[r²SCAN] a-In-Zn-O (cation ratio In:Zn = 1:2), O atom (bonded to 1 In and 3 Zn; 3.94 Å from the defect) at interstitial H (charge -1; as H on metal; nearest metals Zn at 1.7 Å, Zn at 2.0 Å, In at 2.0 Å, In at 2.8 Å and Zn at 3.3 Å) (remark: such values missed their lab check; a learned potential made the glass; it may ionize in a larger cell; usually not the lowest form at this charge): quadrupole coupling C_Q of ¹⁷O = 1.87 MHz, field-gradient asymmetry η = 0.70
[HSE06 on r2SCAN geometries] a-Ga-Zn-O (cation ratio Ga:Zn = 1:1), O atom (bonded to 2 Ga and 1 Zn; 3.61 Å from the defect) at interstitial H (charge +1; as a hydroxyl; nearest metals Ga at 2.3 Å, Zn at 2.4 Å, Zn at 2.5 Å, Ga at 2.7 Å and Ga at 2.8 Å) (remark: such values missed their lab check; a learned potential made the glass): quadrupole coupling C_Q of ¹⁷O = 4.70 MHz
[HSE06 on r2SCAN geometries] a-In-Zn-O (cation ratio In:Zn = 5:1), O atom (bonded to 3 In; 3.30 Å from the defect) at an O vacancy holding one H (charge -1; as H on metal; the missing O was bonded to 3 In; nearest metals In at 1.7 Å, In at 1.9 Å, In at 2.3 Å, Zn at 3.0 Å and In at 3.8 Å) (remark: such values missed their lab check; a learned potential made the glass; it may ionize in a larger cell; metals trap two of the electrons, and in HSE06 such forms are almost never as stable as charge +1; the sign means little, as η is near 1): quadrupole coupling C_Q of ¹⁷O = -4.98 MHz
[r²SCAN] amorphous In-Ga-Zn oxide (In:Ga:Zn = 3:2:1), O atom (bonded to 3 In and 1 Zn; 3.08 Å from the defect) at an O vacancy (charge +2; the missing O was bonded to 2 In, 1 Ga and 1 Zn; nearest metals In at 2.4 Å, In at 2.5 Å, Ga at 2.6 Å, Zn at 2.9 Å and Zn at 3.0 Å) (remark: such values missed their lab check; a learned potential made the glass; the sign means little, as η is near 1): quadrupole coupling C_Q of ¹⁷O = -3.74 MHz, field-gradient asymmetry η = 0.94
[r²SCAN] a-InGaZnO (In:Ga:Zn = 1:3:2), O atom (bonded to 1 In and 2 Ga at 1.81 to 2.17 Å), defect-free, quenched sample 6 (remark: such values missed their lab check; a learned potential made the glass): quadrupole coupling C_Q of ¹⁷O = 4.83 MHz, field-gradient asymmetry η = 0.14
[r²SCAN] a-InGaZnO (In:Ga:Zn = 4:1:1), O atom (bonded to 3 In at 2.03 to 2.13 Å) (the higher in coupling of 2 such), defect-free, quenched sample 7 (remark: such values missed their lab check; a learned potential made the glass): quadrupole coupling C_Q of ¹⁷O = 5.85 MHz, field-gradient asymmetry η = 0.22
[LAK on r2SCAN geometries] a-Ga-Zn-O (cation ratio Ga:Zn = 5:1), O atom (bonded to 2 Ga and 1 Zn; 2.70 Å from the defect) at interstitial H (charge -1; as a hydroxyl; nearest metals Zn at 2.5 Å, Ga at 2.5 Å, Ga at 2.6 Å, Ga at 2.6 Å and Ga at 2.8 Å) (remark: such values missed their lab check; a learned potential made the glass; metals trap two of the electrons): quadrupole coupling C_Q of ¹⁷O = 5.46 MHz
[HSE06 on r2SCAN geometries] a-In-Ga-O (cation ratio In:Ga = 1:1), O atom (bonded to 1 In and 2 Ga; 2.68 Å from the defect) at interstitial H (charge -1; as H on metal; nearest metals Ga at 1.5 Å, Ga at 2.6 Å, Ga at 2.9 Å, In at 2.9 Å and Ga at 3.0 Å) (remark: such values missed their lab check; a learned potential made the glass; usually not the lowest form at this charge; includes a lasting rearrangement of the glass): quadrupole coupling C_Q of ¹⁷O = 4.33 MHz
[HSE06 on r2SCAN geometries] a-In-Zn-O (cation ratio In:Zn = 1:3), O atom (bonded to 1 In and 3 Zn at 1.95 to 2.25 Å), defect-free, quenched sample 7 (remark: such values missed their lab check; a learned potential made the glass): quadrupole coupling C_Q of ¹⁷O = -2.65 MHz
[HSE06 on r2SCAN geometries] amorphous In-Zn oxide (In:Zn = 2:1), O atom (bonded to 3 In and 1 Zn at 2.09 to 2.20 Å), defect-free, quenched sample 6 (remark: such values missed their lab check; a learned potential made the glass): quadrupole coupling C_Q of ¹⁷O = 3.39 MHz
[LAK on r2SCAN geometries] amorphous In-Ga oxide (In:Ga = 1:5), O atom (bonded to 3 In and 1 Ga; 3.13 Å from the defect) at an O vacancy holding two H (charge +2; as one H on metal and a hydroxyl; the missing O was bonded to 1 In and 2 Ga; nearest metals Ga at 1.8 Å, Ga at 1.9 Å, In at 2.3 Å, Ga at 3.1 Å and Ga at 3.3 Å) (remark: such values missed their lab check; a learned potential made the glass): quadrupole coupling C_Q of ¹⁷O = 2.39 MHz
[HSE06 on r2SCAN geometries] a-InGaZnO (In:Ga:Zn = 5:1:6), O atom (bonded to 1 In and 3 Zn at 1.92 to 2.27 Å), defect-free, quenched sample 6 (remark: such values missed their lab check; a learned potential made the glass; the sign means little, as η is near 1): quadrupole coupling C_Q of ¹⁷O = 1.17 MHz
[HSE06 on r2SCAN geometries] a-InGaZnO (In:Ga:Zn = 3:1:1), O atom (bonded to 2 In and 2 Zn; 3.83 Å from the defect) at interstitial H (charge +1; as a hydroxyl; nearest metals In at 2.4 Å, Zn at 2.5 Å, Zn at 2.6 Å, In at 2.6 Å and In at 2.6 Å) (remark: such values missed their lab check; a learned potential made the glass): quadrupole coupling C_Q of ¹⁷O = 2.49 MHz
[r²SCAN] a-InGaZnO (In:Ga:Zn = 2:3:1), O atom (bonded to 1 Ga and 2 Zn at 1.79 to 2.01 Å), defect-free, quenched sample 8 (remark: such values missed their lab check; a learned potential made the glass): quadrupole coupling C_Q of ¹⁷O = 4.98 MHz, field-gradient asymmetry η = 0.66
[HSE06 on r2SCAN geometries] amorphous In-Ga-Zn oxide (In:Ga:Zn = 5:1:3), O atom (neighbours Zn at 1.93 Å (which has 3 O), Zn at 2.05 Å (5 O), Ga at 2.06 Å (5 O), In at 2.19 Å (5 O); 2.49 Å from the defect) at an O vacancy holding one H (charge +1; as H on metal; the missing O was bonded to 1 In, 1 Ga and 1 Zn; nearest metals Ga at 1.7 Å, Zn at 1.8 Å, In at 2.3 Å, Zn at 3.4 Å and In at 3.5 Å) (remark: such values missed their lab check; a learned potential made the glass): quadrupole coupling C_Q of ¹⁷O = 2.50 MHz, field-gradient asymmetry η = 0.41
[LAK on r2SCAN geometries] amorphous form of In2O3, O atom (bonded to 4 In; 3.48 Å from the defect) (the higher in coupling of 2 such) at an O vacancy (charge +2; the missing O was bonded to 3 In; nearest metals In at 2.2 Å, In at 2.3 Å, In at 2.4 Å, In at 3.1 Å and In at 3.2 Å) (remark: such values missed their lab check; a learned potential made the glass; the sign means little, as η is near 1): quadrupole coupling C_Q of ¹⁷O = 2.28 MHz
[HSE06 on r2SCAN geometries] amorphous form of Ga2O3, O atom (bonded to 3 Ga; 2.84 Å from the defect) at interstitial H (charge +1; as a hydroxyl; nearest metals Ga at 2.4 Å, Ga at 2.4 Å, Ga at 2.8 Å, Ga at 3.0 Å and Ga at 3.3 Å) (remark: such values missed their lab check; a learned potential made the glass): quadrupole coupling C_Q of ¹⁷O = 4.39 MHz
[r²SCAN] amorphous In-Ga-Zn oxide (In:Ga:Zn = 1:2:1), O atom (bonded to 3 In and 1 Zn; 2.92 Å from the defect) at an O vacancy with one H 3.9 Å away (charge -1; as H on metal; the missing O was bonded to 1 In, 2 Ga and 1 Zn; the metals nearest to the vacant site are Ga at 1.8 Å, In at 2.0 Å, In at 2.2 Å, Zn at 2.5 Å and In at 3.2 Å) (remark: such values missed their lab check; a learned potential made the glass; the structure isn't a minimum in HSE06; metals trap two of the electrons, and in HSE06 such forms are almost never as stable as charge +1): quadrupole coupling C_Q of ¹⁷O = -3.49 MHz, field-gradient asymmetry η = 0.62
[r²SCAN] a-InGaZnO (In:Ga:Zn = 1:4:1), O atom (bonded to 1 In and 2 Ga; 3.78 Å from the defect) at an O vacancy (charge +2; the missing O was bonded to 3 Ga; nearest metals Ga at 2.4 Å, Ga at 2.8 Å, Ga at 2.9 Å, Ga at 3.2 Å and Ga at 3.3 Å) (remark: such values missed their lab check; a learned potential made the glass; includes a lasting rearrangement of the glass): quadrupole coupling C_Q of ¹⁷O = 4.30 MHz, field-gradient asymmetry η = 0.70
[HSE06 on r2SCAN geometries] amorphous In-Ga oxide (In:Ga = 2:1), O atom (bonded to 3 In at 2.11 to 2.15 Å), defect-free, quenched sample 7 (remark: such values missed their lab check; a learned potential made the glass): quadrupole coupling C_Q of ¹⁷O = 5.30 MHz
[r²SCAN] a-Ga-Zn-O (cation ratio Ga:Zn = 1:5), O atom (bonded to 1 Ga and 3 Zn; 2.95 Å from the defect) at interstitial H (charge +1; as a hydroxyl; nearest metals Zn at 2.3 Å, Zn at 2.3 Å, Zn at 2.5 Å, Zn at 2.6 Å and Zn at 2.6 Å) (remark: such values missed their lab check; a learned potential made the glass): quadrupole coupling C_Q of ¹⁷O = 3.97 MHz, field-gradient asymmetry η = 0.79
[HSE06 on r2SCAN geometries] a-Ga-Zn-O (cation ratio Ga:Zn = 1:2), O atom (bonded to 4 Zn; 2.96 Å from the defect) at an O vacancy holding one H (charge -1; as H on metal; the missing O was bonded to 1 Ga and 3 Zn; nearest metals Ga at 1.7 Å, Zn at 1.9 Å, Zn at 2.1 Å, Zn at 2.3 Å and Ga at 3.5 Å) (remark: such values missed their lab check; a learned potential made the glass; metals trap two of the electrons, and in HSE06 such forms are almost never as stable as charge +1): quadrupole coupling C_Q of ¹⁷O = -1.04 MHz
[r²SCAN] a-InGaZnO (In:Ga:Zn = 1:1:4), O atom (bonded to 1 In, 1 Ga and 2 Zn; 3.68 Å from the defect) at an O vacancy (charge 0; the missing O was bonded to 1 Ga and 2 Zn; nearest metals Ga at 1.5 Å, Zn at 1.7 Å, Zn at 2.2 Å, Zn at 3.1 Å and Zn at 3.2 Å) (remark: such values missed their lab check; a learned potential made the glass): quadrupole coupling C_Q of ¹⁷O = 2.83 MHz, field-gradient asymmetry η = 0.31
[HSE06 on r2SCAN geometries] a-InGaZnO (In:Ga:Zn = 2:1:1), O atom (bonded to 2 In, 1 Ga and 1 Zn at 1.91 to 2.41 Å), defect-free, quenched sample 8 (remark: such values missed their lab check; a learned potential made the glass): quadrupole coupling C_Q of ¹⁷O = -1.94 MHz